crystal & space group & case & method & remark & surface energy per unit area [J/m^2] \\
\hline
barium cobalt gold phosphide BaCoAuP & P4/nmm & (100) surface plane, 7.6 Å thin film & BEEF-vdW & doubtful: it includes the strain energy of another functional's geometry & 0.74 \\
(11-20) AlB$_{3}$As$_{4}$ surface & R3m & 5.2 Å thin film & DFT-r2SCAN & - & 1.06 \\